DFT results

Task: estimate the TASK result for a C vacancy near the interface of SiO2 on 4H-SiC(11-20) (4H-SiC side of interface 2, depth 6.8 Å, site with 4 Si neighbors) (remark: one site in one model; the same calculation in HSE06 missed its lab check).
Answer: defect level (+2/+1) above E$_V$ of 4H-SiC 1.32 eV, defect level (+1/0) above E$_V$ of 4H-SiC 1.36 eV and defect level (0/-2) above E$_V$ of 4H-SiC 2.50 eV